{"compound": "CoSi2", "space_group": "No. 225", "system": "randomly located carbon interstitial defects (C_i), 12.1 per 100 lattice sites, begun near sites of Co, with those atoms pushed between the sites instead", "method": "DFT-PBEsol", "remark": "the lattice partly rebuilt itself on relaxing; a cell changed shape, which a film might not allow; not fully relaxed; cells with the interstitials begun elsewhere end lower", "RMS atomic displacement from lattice sites [Å]": 0.98, "maximum principal strain relative to the perfect crystal at equal volume, in any cell, ±2 percentage points [%]": 3.6, "average number of silicon atoms coordinating an interstitial": 4.2, "average number of cobalt atoms coordinating an interstitial": 0.1}